DFT results

formula & symmetry & system & method & result \\
\hline
ZrTaN₃ & Ibca & - & r²SCAN & K_0 250 GPa \\
Mg₃Pt₄Ga & I4/mmm & - & r²SCAN & mean atomic volume 15.2 Å3/atom \\
Ca₂Pd₃Al & R3̄m & - & r2SCAN+rVV10 & magnetization M 0.00 μB per atom \\
NiCu₈ & P3̄m1 & (011̄1) surface & r²SCAN & surface energy 1.81 J m-2 \\
Ac₂SnTe & I4₁/amd & neutral tin monovacancy (V_Sn), Sn-rich & r2SCAN+rVV10 & defect formation energy 2.55 eV \\
LiSc₃Te₄ & I4/mmm & - & r2SCAN+rVV10 & formation enthalpy -1.34 eV per atom \\
thortveitite-type magnesium pyroarsenate & C2/m & (110) surface & r²SCAN & valence band maximum below the vacuum level 7.99 eV \\
Sc₆CN₂ & C2/m & neutral nitrogen monovacancy (V_N) & r²SCAN & vacancy-induced change in total magnetic moment 0.77 μ_B \\